First-principles data

- Ba3BiO [Pm-3m, No. 221], +2% biaxial strain in (111), no Poisson relaxation: PET-OMat-S (machine-learned potential) ΔE vs. the undeformed cell 6.295 meV atom⁻¹, mean in-plane stress σ_∥ (positive = tensile) 1.441 GPa
- Ba2CrNbO6 [Fm-3m, No. 225], -1.6% uniaxial strain parallel to [111]: PET-OMat-S (machine-learned potential) (remark: not the ground state) ΔE vs. the undeformed cell 2.700 meV atom⁻¹, uniaxial stress σ (positive in tension) -4.000 GPa
- Ba6ZrO8 [Fm-3m, No. 225], +2.25% shear deformation between [110] and [001]: rigid-ion Morse (force field) ΔE vs. the undeformed cell 0.843 meV atom⁻¹, shear stress 0.570 GPa
- PtAuAg2 [R-3m, No. 166], ε = +2.4% along [0001], all other strain components zero: EAM (force field) ΔE vs. the undeformed cell 4.902 meV atom⁻¹, uniaxial stress σ (positive in tension) 3.912 GPa
- Zr4N2O5 [I4cm], +2% biaxial strain in the (110) plane, other dimensions held: r2SCAN+rVV10 ΔE vs. the undeformed cell 15.09 meV atom⁻¹, mean in-plane stress σ_∥ (positive = tensile) 9.698 GPa
- AgPtCuAl5 [P4mm, No. 99], -1.5% uniaxial strain parallel to [001]: EAM (force field) (remark: doubtful: it relaxed to a cell whose proportions differ from the given one's by over 8%) ΔE vs. the undeformed cell 0.691 meV atom⁻¹, uniaxial stress σ (positive in tension) -0.969 GPa
- Pd2Ni3GeSi3 [Amm2, No. 38], +1.2% shear deformation between [010] and [100]: PET-OMat-S (machine-learned potential) ΔE vs. the undeformed cell 0.305 meV atom⁻¹, shear stress 0.598 GPa
- Au2Ag6Bi [Immm, No. 71], +2.25% shear deformation between [100] and [001]: HSE06 ΔE vs. the undeformed cell 1.190 meV atom⁻¹, shear stress 0.872 GPa
- FeCoPdNi [P2/m, No. 10], biaxially strained by +1% in the (001) plane: CHGNet 0.3.0 (machine-learned potential) ΔE vs. the undeformed cell 1.771 meV atom⁻¹, mean in-plane stress σ_∥ (positive = tensile) 2.239 GPa
- CdSbO2F [P2_1/m, No. 11], +2% uniaxial strain parallel to [010]: SevenNet-l3i5+D3(BJ) (machine-learned potential) ΔE vs. the undeformed cell 1.627 meV atom⁻¹, uniaxial stress σ (positive in tension) 1.691 GPa
- InAl2Sb3 [Imm2, No. 44], +0.75% shear deformation between [010] and [100]: LDA ΔE vs. the undeformed cell 0.105 meV atom⁻¹, shear stress 0.150 GPa
- MnCo2Zn3 [Cmmm, No. 65], biaxially strained by -0.5% in the (001) plane: MACE-MPA-0 (machine-learned potential) ΔE vs. the undeformed cell 0.234 meV atom⁻¹, mean in-plane stress σ_∥ (positive = tensile) -0.633 GPa
- Ti4WCu3 [P4/mmm], -3% biaxial strain in the (100) plane: EAM (force field) ΔE vs. the undeformed cell 10.19 meV atom⁻¹, mean in-plane stress σ_∥ (positive = tensile) -3.456 GPa
- Bi2Sb4SeTe8 [P3m1, No. 156], +2.25% shear deformation between [1-100] and [11-20]: r2SCAN+D3(BJ) ΔE vs. the undeformed cell 1.414 meV atom⁻¹, shear stress 0.617 GPa
- tantalum disilicide [C2/m, No. 12], -1% uniaxial strain parallel to [001]: PET-OMAD-S (machine-learned potential) ΔE vs. the undeformed cell 1.034 meV atom⁻¹, uniaxial stress σ (positive in tension) -2.076 GPa
- Nb2VN3 [Cm], +2.4% uniaxial strain along [100]: MACE-MPA-0 (machine-learned potential) ΔE vs. the undeformed cell 6.019 meV atom⁻¹, uniaxial stress σ (positive in tension) 7.834 GPa